First-principles data

We ran HSE06 on Y5O4(SeO3)2Br3 in #12 and found that its calculated energy band gap is 4.99 eV.

When KZnRhF6 in #74 is calculated with HSE06, the calculated energy band gap is 3.69 eV.

When Rb2CdU2Te6 in C2/m is calculated with HSE06, the calculated energy band gap is 1.86 eV.

When C11H18N4O2S2 in #2 is calculated with HSE06, the calculated energy band gap is 3.51 eV.

When MgHfO3 in R3c is calculated with HSE06, the calculated energy band gap is 6.93 eV.

We ran HSE06 on CsKCd2P2 in #164 and found that its calculated energy band gap is 1.09 eV.

We ran HSE06 on LiClO4 in #62 and found that its calculated energy band gap is 8.35 eV.

We ran HSE06 on Ca3TeO6 in #148 and found that its calculated energy band gap is 4.96 eV.